First-principles data

Q: What does DFT-PBE give for a neutral N vacancy (site 2 of 2) in β-Ge3N4 (space group P63/m) (28-atom cell, Ge-rich)?
A: The defect formation energy is 2.48 eV.